DFT results

transition-state theory on r2SCAN+rVV10 (no better than guessing on published processes) run on bare Ru(0001) versus β-Si3N4(0001) with 6.0 Si-H and 6.0 NH per nm², initial uptake of RuO4 with no inhibitor, precursor at 10 Pa (remark: this method missed its lab check on sticking probabilities; first steps on ideal surfaces, not a film's selectivity; this approach missed its lab check on selectivity; uptake on Ru(0001) may be too high) finished: log10 of the uptake rate on Ru(0001) over that on H-terminated Si3N4 (150 °C) = 1.4, log10 of the uptake rate on Ru(0001) over that on H-terminated Si3N4 (250 °C) = 1.7, log10 of the uptake rate on Ru(0001) over that on H-terminated Si3N4 (350 °C) = 1.9